gas-phase reaction HfCl3(NHEt) → HfCl3(NH2) + C2H4 | CCSD(T)//PBE0-D3(BJ) (remark: not checked against measurements) | ΔH_rxn at 298 K 70.8 kJ/mol
the gas-phase ligand exchange Rh(C2H4)2(acac) + AlH3 → RhH(C2H4)2 + AlH2(acac), acac: acetylacetonate | r2SCAN-D4//ωB97X-D3(BJ) (remark: not checked against measurements) | ΔrH(298 K) -125.9 kJ/mol
the gas-phase reaction Mn(EtCp)2 + HF → Mn(EtCp)F + EtCpH | ωB97M(2)//PBE0-D3(BJ) (remark: not checked against measurements; the functionals disagree widely; far from the other functionals; a ground state's spin is unsure) | ΔH_rxn at 298 K 103.7 kJ/mol
gas-phase reaction Rh(CH2CHCH2)(CO)2 → Rh(CH2CHCH2)(CO) + CO | rev-vdW-DF2//PBE0-D3(BJ) (remark: not checked against measurements) | ΔrH(298 K) 202.7 kJ/mol
gas-phase reaction GaMe2Cl + NH3 → GaMe2(NH2) + HCl | r2SCAN-D4//PBE0-D3(BJ) (remark: not checked against measurements) | ΔH_rxn at 298 K 87.5 kJ/mol
gas-phase reaction InH2(NEtMe) → InH2(NHMe) + C2H4 | PBE0-D3(BJ) (remark: not checked against measurements) | ΔH_rxn at 298 K 91.9 kJ/mol | molar reaction entropy Δ_rS_m at 298 K and 1 bar 167 J/(mol K)
gas-phase reaction Zr(NEtMe)4 + H2S → Zr(NEtMe)3(SH) + HNEtMe | ωB97M(2)//PBE0-D3(BJ) (remark: not checked against measurements) | ΔH_rxn at 298 K -51.0 kJ/mol
gas-phase reaction WO2Cl2 + SiH4 → WO2HCl + SiH3Cl | ωB97M(2)//PBE0-D3(BJ) (remark: not checked against measurements) | ΔH_rxn at 298 K 44.4 kJ/mol
the gas-phase reaction SiBr4 + H2S → SiBr3(SH) + HBr | ωB97M-V//PBE0-D3(BJ) (remark: not checked against measurements) | ΔH_rxn at 298 K 25.8 kJ/mol | Gibbs free energy of reaction at 298 K and 1 bar 21 kJ/mol | Gibbs free energy of reaction at 500 K and 1 bar 18 kJ/mol | Gibbs free energy of reaction at 700 K and 1 bar 13 kJ/mol
the gas-phase reaction RhHF2 → RhF + HF | r2SCAN-D4//PBE0-D3(BJ) (remark: not checked against measurements; spin-orbit coupling is treated only roughly; the program warned about an electronic state) | ΔH_rxn at 298 K 133.4 kJ/mol
gas-phase reaction Ti(NEtMe)4 + HF → TiF(NEtMe)3 + HNEtMe | PBE0-D3(BJ) (remark: not checked against measurements) | ΔH_rxn at 298 K -112.0 kJ/mol | molar reaction entropy Δ_rS_m at 298 K and 1 bar 28 J/(mol K)
gas-phase ligand exchange Al(N(CH3)2)3 + Al(CH3)3 → Al(N(CH3)2)2(CH3) + Al(N(CH3)2)(CH3)2 | PW6B95-D3(BJ)//ωB97X-D3(BJ) (remark: not checked against measurements) | ΔrH(298 K) -17.6 kJ/mol
gas-phase reaction RuO4 + Si(OSiH3)3 → RuO3 + Si(O)(OSiH3)3, second reactant: a molecular model of an E′ centre, which is a threefold Si with an unpaired electron; surface modeled: silica | ωB97M-V//ωB97X-D3(BJ) (remark: not checked against measurements; the pair has a much lower bound form, so the molecule may stay on the site instead) | ΔrH(298 K) -184.4 kJ/mol | reaction Gibbs energy ΔrG at 100 °C and 1 bar -194.5 kJ/mol | reaction Gibbs energy ΔrG at 200 °C and 1 bar -197.2 kJ/mol | reaction Gibbs energy ΔrG at 300 °C and 1 bar -199.8 kJ/mol | reaction Gibbs energy ΔrG at 400 °C and 1 bar -202.5 kJ/mol
gas-phase reaction CuCl + HI → CuI + HCl | PBE0-D3(BJ)//ωB97X-D3(BJ) (remark: the same calculation in ωB97M-V missed its lab check on transition metals' reaction enthalpies) | ΔrH(298 K) -45.7 kJ/mol
gas-phase reaction Si3H8 → SiH3SiH + SiH4 | RPBE//PBE0-D3(BJ) | ΔrH(298 K) 213.5 kJ/mol
gas-phase reaction SnI4 + H2O → SnI3(OH) + HI | PBE0-D3(BJ) (remark: not checked against measurements) | ΔH_rxn at 298 K 92.3 kJ/mol | molar reaction entropy Δ_rS_m at 298 K and 1 bar 33 J/(mol K)
gas-phase reaction OCHNCO → NCHO + CO | r2SCAN+rVV10//PBE0-D3(BJ) (remark: not checked against measurements) | ΔrH(298 K) 379.9 kJ/mol
formation of SiH₃SiCl₃ from SiHCl₃ and SiH₂ via gas-phase insertion | ωB97M-V//ωB97X-D3(BJ) | ΔrH(298 K) -221.1 kJ/mol | reaction Gibbs energy ΔrG at 100 °C and 1 bar -164.9 kJ/mol | reaction Gibbs energy ΔrG at 200 °C and 1 bar -149.4 kJ/mol | reaction Gibbs energy ΔrG at 300 °C and 1 bar -134.1 kJ/mol | reaction Gibbs energy ΔrG at 400 °C and 1 bar -118.8 kJ/mol
gas-phase reaction BiH2(nPr) → BiH3 + propene | ωB97M(2)//PBE0-D3(BJ) (remark: not checked against measurements) | ΔH_rxn at 298 K 92.4 kJ/mol
the gas-phase reaction TiCl4 + C6H5OH → Ti(OC6H5)Cl3 + HCl, second reactant: a molecular model of a phenolic hydroxyl; surface modeled: an oxidised carbon mask, or a resist | ωB97M-V//ωB97X-D3(BJ) (remark: not checked against measurements) | ΔrH(298 K) -11.7 kJ/mol | reaction Gibbs energy ΔrG at 100 °C and 1 bar -12.5 kJ/mol | reaction Gibbs energy ΔrG at 200 °C and 1 bar -11.7 kJ/mol | reaction Gibbs energy ΔrG at 300 °C and 1 bar -10.8 kJ/mol | reaction Gibbs energy ΔrG at 400 °C and 1 bar -9.9 kJ/mol
gas-phase reaction AsH2Ph → AsH + C6H6 | ωB97M(2)//PBE0-D3(BJ) (remark: not checked against measurements) | ΔH_rxn at 298 K 130.6 kJ/mol
bimolecular oxidative-addition reaction between RhCl(CO)₂(g) and H₂O(g) producing RhH(OH)Cl(CO)₂(g) | ωB97M-V//ωB97X-D3(BJ) (remark: this method missed its lab check on transition metals' reaction enthalpies) | ΔrH(298 K) 32.8 kJ/mol | reaction Gibbs energy ΔrG at 100 °C and 1 bar 88.8 kJ/mol | reaction Gibbs energy ΔrG at 200 °C and 1 bar 103.7 kJ/mol | reaction Gibbs energy ΔrG at 300 °C and 1 bar 118.5 kJ/mol | reaction Gibbs energy ΔrG at 400 °C and 1 bar 133.0 kJ/mol
the gas-phase reaction MoF5 → MoF4 + F | optB88-vdW//PBE0-D3(BJ) | ΔrH(298 K) 455.6 kJ/mol
gas-phase reaction CH3C(CH2)NH2 → CH2C(CH2)NH2 + H | optB88-vdW//PBE0-D3(BJ) (remark: not checked against measurements) | ΔrH(298 K) 363.7 kJ/mol